Computed values

Li2Sc3Cr3O6(CO3)4 (No. 2) | HSE06 | theoretical band gap: 4.4 eV
Pd3S4 (No. 227) | PBEsol+DMFT at 600 K with a fixed double counting | proportion of states on the magnetic ions at the poorer edge of the DMFT band gap, defined as 0 if the gap is absent or set by a broad band: 0.00 %
Ca2Fe2TaN5 (Pca21) | r²SCAN | volumetric mass density: 5.26 g/cc | E_compound − E_competing phases: 79 meV per atom | atomization energy per atom: 5.41 eV atom⁻¹
GeS2 (I-4) | HSE06 | total magnetic moment per atom: 0.0 Bohr magnetons per atom
TiFeBe4 (No. 216) | r²SCAN | G-modulus: 149 GPa | Young's modulus: 328 GPa
LaYRhAl4Si2 (No. 107) | r²SCAN | incompressibility: 94 GPa
Ag2CrSi (P4mm) | r²SCAN | E_f: -0.1 eV atom⁻¹
Zr7Mn2Ru2AlO2 (No. 44) | r²SCAN | maximum magnetic moment on an individual atom: 3.45 Bohr magnetons | saturation magnetization: 0.00 T | magnitude of the spin polarisation P at the Fermi energy: 0.00 % | lowest energy among non-FM spin configurations, referenced to FM: -62 meV per magnetic atom
Ti5ReO12 (P2/c) | r2SCAN+U | total magnetic moment per atom: 0.0 Bohr magnetons per atom
YInW2N6 (I-4m2) | r²SCAN | volumetric mass density: 7.68 g/cc | E_compound − E_competing phases: 120 meV per atom | atomization energy per atom: 5.77 eV atom⁻¹ | electronic density of states at the Fermi level N(EF): 0.08 per eV per atom
Cr12O17 (No. 5) | r2SCAN+U | volumetric mass density: 5.13 g/cc | E_compound − E_competing phases: 60 meV per atom
CuCrS2 (R3m), (10-14) surface | r²SCAN (remark: may be polar) | γ_surf: 0.7 J/m2
FeInO3 (No. 160) | r2SCAN+U | volumetric mass density: 6.14 g/cc | E_compound − E_competing phases: 24 meV per atom
CaV2O6 (No. 60) | r2SCAN+rVV10 | E_f: -2.9 eV atom⁻¹; vs experiment: CaV2O6 (C2/m): formation enthalpy = -2329.3 kJ/mol (single crystal, 298 K)
Be4Ni3Al5O16 (P1) | HSE06 | cell volume per atom: 8 Å³ per atom
Fe2NiPdAl4 (P4/mmm) | r2SCAN+rVV10 | volumetric mass density: 6.33 g/cc | atomization energy per atom: 4.77 eV atom⁻¹ | electronic density of states at the Fermi level N(EF): 0.30 per eV per atom